Simulation summary

Calculations on Ni on Hf's site in monoclinic HfO2 [P21/c] (charge -1, spin 1/2, about C1 symmetry, nucleus: O with 1 Ni at 2.02 Å and 3 Hf at 2.16 to 2.26 Å, 2.02 Å from the atom with the most spin) with HSE06 (remark: the ground state is unsure) yield a principal ¹⁷O hyperfine value (smallest in size) of -7.09 MHz, a principal ¹⁷O hyperfine value (middle in size) of -8.54 MHz, a principal ¹⁷O hyperfine value (largest in size) of 9.19 MHz and a core-polarization part of the isotropic ¹⁷O hyperfine coupling of -5.50 MHz.